First-principles data

Q: What does r2SCAN+rVV10 give for an S atom (bonded to 2 Ru and Al of the surface) of reacted COS (split into CO (on Ru) and S (on Al and Ru)) on bare RuAl(110) (coverage 1.00 per nm²) (remark: other products may be lower)?
A: The length of the shortest bond from sulfur to surface ruthenium is 2.26 Å, the d_max(S–Ru) to the surface is 2.27 Å, the length of the S-Al bond to the substrate is 2.38 Å and the vertical offset Δz from the highest non-H atom of the pre-adsorption surface is 1.7 Å.